DFT results

Crystal & Functional & Valence offset (film less substrate) [eV] & Conduction offset (film less substrate) [eV] & experimental value \\
\hline
trigonal BaMg$_2$As$_2$(0001) deposited on hexagonal LaBr$_3$(10$\bar{1}$0) & r2SCAN+rVV10 with HSE06 band edges & 2.82 & -0.0147 & - \\
cubic CdS(100) deposited on hexagonal MoTe$_2$(0001) & r2SCAN+rVV10 with HSE06 band edges & -0.692 & 0.210 & the interface of MoTe2 with CdS: valence band offset 0.9 eV (MoTe2's edge is the higher, CdS(0001) film on MoTe2(0001), photoemission) \\